We ran optB88-vdW//rev-vdW-DF2 on CH3CHI adsorbed on Mo(110) precovered with 10.7 O per nm² (1.12 nm² cell) (remark: the same calculation in rev-vdW-DF2 missed its lab check on clean surfaces; the layer rearranges into a higher form than its reference, and a lower one may exist; an adsorbed state may be short-lived; the layer has a lower arrangement that the search missed) and found that its ΔEf (vs. CH4(g), HI(g), H2(g)) is 0.84 eV.
We ran PBEsol on HSE06 geometries on the (C_{O} + Sr_{Hf}) complex in ordered Hf0.5Zr0.5O2 [Pc] (polar orthorhombic phase, Hf and Zr in alternate (001) planes, charge +1, spin 1/2, on the O site with 2 Hf and 2 Zr at a mean 2.19 Å, about C1 symmetry, nucleus: C with 2 O at 1.38 to 1.39 Å, 1 Zr at 2.28 Å and 2 Hf at 2.36 to 2.75 Å, part of the defect and with the most spin) (remark: this charge is never the stable one) and found that its ¹³C isotropic hyperfine parameter a_iso is 52.4 MHz, its axial component b of the carbon-13 hyperfine tensor (A∥ = a + 2b) is 55.0 MHz and its net spin within the atom's Voronoi cell is 0.506 electrons.